crystal; symmetry; theory; formation energy per atom [eV atom⁻¹]
LiAgBeAl2S5; P2_1; r²SCANh; -1.19
PtGaAlO5; Cc; DFT-r2SCAN; -1.85